Calculations on the reaction Ti(N(CH3)2)(NH3)(Cp)* → Ti(N(CH3)2)(NH2)(Cp)* + H* on N/Ti-terminated TiN(100) with harmonic transition-state theory on r2SCAN+rVV10//rev-vdW-DF2 (remark: the same calculation in rev-vdW-DF2 missed its lab check on barriers) yield a base-10 logarithm of the forward reaction rate constant in s⁻¹ at 200 °C of 9.8, a base-10 logarithm of the forward reaction rate constant in s⁻¹ at 300 °C of 10.2, a base-10 logarithm of the forward reaction rate constant in s⁻¹ at 400 °C of 10.5 and a log10 of the reverse rate constant in s⁻¹ at 300 °C, per site at unit coverages of 1.5. With rev-vdW-DF2, we obtain for H₂ adsorbed on the mixed aluminum/nickel-terminated (110) face of NiAl already covered with 8.5 CH₃ species per square nanometer (surface cell area 0.94 nm²) an adsorbate net charge from Bader charge analysis of 0.00 e, a ΔΦ (after minus before adsorption) of -0.01 eV and a highest harmonic vibrational frequency of the adsorbate of 4276 cm⁻¹. Calculations on an oxygen self-interstitial in bixbyite indium oxide (net spin moment: 0 μB for charge +2, 1 μB for charge +1, metastable defect configuration for charge +2) with HSE (remark: one vibration describes it poorly; the host also self-traps holes; such barriers missed their lab check, and real ones can be far lower) yield a classical thermal barrier for hole capture from the 1D configuration-coordinate model, starting charge state +1 of 0.84 eV. Calculations on CHOH(ads) → HCO(ads) + H(ads) on the Ru(101̄5) surface with rev-vdW-DF2 (remark: not checked against measurements) yield a surface reaction energy ΔE, each adsorbate in its own cell of -0.85 eV. With r2SCAN+rVV10, we obtain for Ca and Zr co-doped wurtzite AlN (8.33% and 8.33% of cation sites, respectively) ((0001)-oriented film at -1% biaxial strain, single Al₄₀Ca₄Zr₄N₄₈ special quasirandom structure) a crystal density of 3.548 g/cm^3, an effective polar phonon frequency normal to the c axis of 622 cm⁻¹ and an ω_eff,∥ of the polar phonons (∥ c) of 548 cm⁻¹. With HSE06-D3(BJ)//r2SCAN+rVV10 with a ωB97M-V cluster correction, we obtain for the reaction GeH3* + H* → GeH2* + H2(g) (elimination from an adsorbed fragment; the group's H leaves with the other site's H) at neighbouring atoms of two dimers in one row (Ge-GeH3 and Ge-H) on otherwise H-terminated Si(001)-(2×1) (2.36 nm² surface cell) (remark: not checked against measurements) a reaction energy including product desorption of 1.03 eV, an E_rxn, adsorbed final state, no desorption of 1.00 eV and an energy required to desorb the gaseous product of 0.03 eV. With optB88-vdW//PBE0-D3(BJ), we obtain for the gas-phase reaction SiH3N(CH3)2 → SiH3NCH3 + CH3 (remark: not checked against measurements) a molar reaction enthalpy at 298 K of 337.5 kJ mol⁻¹. With r2SCAN + one-dimensional multiphonon theory with HSE06 coupling, we obtain for a ruthenium-on-gallium substitution in gallium arsenide (μ_tot(q = +1) = 0 μB, μ_tot(q = 0) = 1 μB) (remark: other routes probably dominate; such values missed their lab check badly, and real capture can be far faster) a direct multiphonon hole capture cross-section at 300 K, charge state 0 of 5.5e-18 cm². Calculations on a tungsten-on-ruthenium substitution in cubic ruthenium aluminide (Pm3̄m, cubic) with RPBE (remark: not checked against measurements) yield a relative formation energy of W (most stable site = 0) under extreme Ru-rich conditions, at which a native defect forms at no energy cost of 3.08 eV, a relative formation energy of W (most stable site = 0) under extreme Al-rich conditions, at which a native defect forms at no energy cost of 1.00 eV and a ΔE_f relative to the most stable W site (midpoint chemical potentials) of 2.04 eV. With CCSD(T)//ωB97X-D3(BJ), we obtain for the gas-phase dissociative ionization e⁻ + FeOF → FeF⁺ + O + 2 e⁻ (remark: not checked against measurements; some of this molecule's thresholds have a large triples correction; a ground state's spin is unsure) a thermodynamic energy threshold E_thr at 0 K of 12.87 eV. With harmonic transition-state theory on RPBE//rev-vdW-DF2, we obtain for the reaction WHCp2* → WCp2* + H* on W(110) a base-10 logarithm of the forward reaction rate constant in s⁻¹ at 200 °C of 11.0, a base-10 logarithm of the forward reaction rate constant in s⁻¹ at 300 °C of 11.3, a base-10 logarithm of the forward reaction rate constant in s⁻¹ at 400 °C of 11.6 and a log10 of the reverse rate constant in s⁻¹ at 300 °C, per site at unit coverages of 9.9. With ωB97M-V/SMD//B3LYP-D4, we obtain for the intermediate in the aqueous cleavage of the Si-O bond of Si(OH)3-OSiH3 (a cluster model of SiO2) by F⁻ (3 further explicit waters, etchant at 1 mol/L, associative path; at this point: adduct) a Si-O Wiberg bond order (bond to the leaving group) of 0.54, an intrinsic atomic orbital (IAO) charge on the Si center of 1.90 e, an IAO charge q(O) of the leaving atom of -1.02 e and a Wiberg bond order (WBO) of the new silicon–fluorine bond of 0.46. Calculations on a monolayer of GeSe isostructural with SnS (biaxially strained by -2%, homogeneous polarization reversal with the lattice clamped) with GGA-PBEsol (remark: not checked against measurements) yield an energy barrier for polarization reversal of 10.88 meV per 4-atom cell. Calculations on the reaction CH3O* → CH3* + O* on Si-terminated C54-TiSi2(111) with r2SCAN+rVV10//rev-vdW-DF2 (remark: not checked against measurements) yield a surface reaction energy ΔE, each adsorbate in its own cell of -1.03 eV. With transition-state theory on optB88-vdW//r2SCAN+rVV10, we obtain for the reaction O-H* + Ru(tmm)(CO)3 → O-Ru(CO)3(tmm·H)* (Ru(tmm)(CO)3 = tricarbonyl(trimethylenemethane)ruthenium) at a full inhibitor layer of pyridine (bound by pyridine + H* → C5H6N*; 1.4 per nm²) on amorphous TiO2 with 4.1 OH per nm² (1.46 nm² cell, gas at 10 Pa) (remark: not checked against measurements; a higher saddle may lie on the way; an unconfirmed saddle; one patch of a glass that a learned potential made; the product can fall back, so it assumes a further step that takes 1 s; the reference layer relaxed to a lower form; with estimated vibrations) a log10 of the net rate per site in s⁻¹ at 150 °C, for this reaction in the absence of competing ones of -7.1, a log10 of the net rate per site in s⁻¹ at 250 °C, for this reaction in the absence of competing ones of -8.4 and a log10 of the net rate per site in s⁻¹ at 350 °C, for this reaction in the absence of competing ones of -9.3. Calculations on an isolated neutral F–Ne atom pair (spin-polarized (unrestricted), lowest state found) with scalar-relativistic r2SCAN yield an expectation value of S² at a separation of 0.07 Å of 0.75, an expectation value of S² at a separation of 0.1 Å of 0.75, an expectation value of S² at a separation of 0.125 Å of 0.75, an expectation value of S² at a separation of 0.15 Å of 0.75, an expectation value of S² at a separation of 0.2 Å of 0.77 and an expectation value of S² at a separation of 0.25 Å of 0.78. With harmonic transition-state theory on rev-vdW-DF2, we obtain for the reaction cyclo[CH2CH2CH2CH2CH]* → cyclo[CH2CH2CH2CHCH]* + H* on Al-terminated γ-TiAl(110) (remark: this method missed its lab check on barriers) a base-10 logarithm of the forward reaction rate constant in s⁻¹ at 200 °C of 5.4, a base-10 logarithm of the forward reaction rate constant in s⁻¹ at 300 °C of 6.7, a base-10 logarithm of the forward reaction rate constant in s⁻¹ at 400 °C of 7.6 and a log10 of the reverse rate constant in s⁻¹ at 300 °C, per site at unit coverages of 3.8. Calculations on the vapor-phase conversion of RhCl₃ and BH₃ into RhHCl₂ and BH₂Cl by exchange of ligands with transition-state theory with Eckart tunneling on CCSD(T)//ωB97X-D3(BJ) (remark: not checked against measurements; in ωB97M-V at 300 °C it's limited by collisions, so only an upper bound; a ground state's spin is unsure; part of the path wasn't followed, so the barrier may be higher; needs a change of spin, so may be far slower; overstated, as the saddle lies below the reactants; its basis overbinds saddles with such heavy atoms, so the barrier is probably too low) yield a log10(k_∞/cm³ molecule⁻¹ s⁻¹) at 100 °C on the singlet surface of -9.2, a log10(k_∞/cm³ molecule⁻¹ s⁻¹) at 200 °C on the singlet surface of -9.2, a log10(k_∞/cm³ molecule⁻¹ s⁻¹) at 300 °C on the singlet surface of -9.1 and a log10(k_∞/cm³ molecule⁻¹ s⁻¹) at 400 °C on the singlet surface of -9.1. Calculations on the band of the antisymmetric Si-C stretch of CH3 bonded to Si (mixed with the rock of CH3 bonded to Si; 2 modes per cell) at the reacting site after the step O-H* + SiMe3(NMe2) → O-SiMe3* + HNMe2 on amorphous Al₂O₃ with a surface OH density of 7.2 nm⁻² (cell area 1.1 nm²) with r2SCAN+rVV10 (remark: such values missed their lab check in r2SCAN+rVV10; one small patch, and a learned potential made the glass; the product may have lower forms) yield an intensity-weighted mean harmonic frequency of 681 cm⁻¹ and a harmonic vibrational frequency upon H-to-D isotopic substitution of 554 cm⁻¹. With ωB97M-V//ωB97X-D3(BJ), we obtain for gaseous Sr(OH)2 (name: dihydroxostrontium) an O 2p contribution to the orbital from which the electron is removed in vertical ionisation of 98 % and a √⟨r²⟩ of the orbital emptied upon vertical ionization of 2.3 Å. With r²SCAN, we obtain for a hafnium self-interstitial in m-hafnium oxide (μ_tot(q = +2) = 0 μB, μ_tot(q = +1) = 1 μB) (remark: a lower electronic state was found; such barriers missed their lab check, and real ones can be far lower) a Marcus barrier for electron capture in charge state +2 of 0.04 eV. Calculations on the gas-phase dissociation TiCl2(NEtMe)⁻ → TiCl(NEtMe)⁻ (rearranged) + Cl with ωB97M-V//ωB97X-D3(BJ) (remark: not checked against measurements) yield a fragmentation energy at 0 K of 5.39 eV. Calculations on the band of the antisymmetric deformation of CH3 bonded to N (mixed with the antisymmetric deformation of CH3 bonded to C; 6 modes per cell) at the reacting site after the step Si-H* + Hf(NEtMe)4 → Si-Hf(NEtMe)3* + HNEtMe on Si(100)-(2×1):H with one H bonded to each Si of every dimer (cell area 1.2 nm²) with r2SCAN+rVV10 (remark: the product may have lower forms) yield a harmonic wavenumber of the lowest mode in the band of 1428 cm⁻¹ and a highest harmonic normal-mode frequency within the band of 1499 cm⁻¹. Calculations on cubic CsTe₂O₆ (Fd3̄m, cubic) (crystal structure from r2SCAN) with LAK + Boltzmann transport with a constant mean free path (remark: not checked against measurements; its Fermi surface is small, so slight doping could change this greatly) yield a transverse orbital magnetoresistance Δρ/ρ at Bλ = 100 T nm (averaged over three axes) of 9.6 %, a transverse orbital magnetoresistance Δρ/ρ at Bλ = 1000 T nm (averaged over three axes) of 310 %, a longitudinal orbital magnetoresistance Δρ/ρ at Bℓ = 100 T nm, averaged over three axes of 1.1 % and a longitudinal orbital magnetoresistance Δρ/ρ at Bℓ = 1000 T nm, averaged over three axes of 10 %.